{"formula": "GeO47Zr24", "sg": "P1", "xc": "DFT (r2SCAN)", "heat of formation [eV atom⁻¹]": -3.6}
{"formula": "LiSc3Sb2Te2", "sg": "R-3m", "xc": "DFT (r2SCAN)", "heat of formation [eV atom⁻¹]": -1.2}